Computed values

Within RPBE, the Ti-site vacancy at the Si/Ti-terminated (130) facet of TiSi2 (C49) (bulk-truncated surface, most stable termination) (remark: the same calculation in r2SCAN missed its lab check on pure metals' adatoms; its lowest form is Si vacancy plus Ti vacancy plus Si adatom; a lower path may exist; uses lower magnetic states in which it wasn't relaxed; this ideal face wouldn't be stable in equilibrium) is found to have a saddle-point energy for hopping across [001], referenced to the unreconstructed defect of 3.44 eV.